compound & space group & case & method & work function Φ [eV] \\
\hline
tetragonal YSc2Ir3 & P4/mmm, tetragonal & (110)-oriented surface, film thickness 9.2 Å & DFT-r2SCAN & 4.01 \\
rhombohedral MgYPd4Sn2 & R-3m, rhombohedral & (10-10)-oriented surface, film thickness 4.0 Å & r²SCAN+SOC & 3.51 \\